crystal	space group	theory	result
monoclinic Sr$_{10}$Pd	C2/m, #12	r2SCAN	magnetic moment per atom 0.04 μ_B/atom
monoclinic Sr$_{2}$Ca$_{3}$Sb$_{4}$	P2$_{1}$/c, #14	r2SCAN+rVV10	Pugh's ductility index (B/G) 1.67; longitudinal wave speed c$_{L}$ 3.99 km/s; shear wave velocity 2.31 km/s; Debye sound velocity v$_{D}$ 2.56 km/s; Debye temp. 241 K; minimum lattice thermal conductivity κ$_{min}$ 0.48 W m⁻¹ K⁻¹
orthorhombic LaY$_{3}$	Cmcm, #63	r2SCAN	mean Bader atomic volume of lanthanum 37.1 Å3; mean Bader atomic volume of yttrium 33.6 Å3
C13H20O2	Cc	r2SCAN+rVV10	formation energy from the elements -0.20 eV atom⁻¹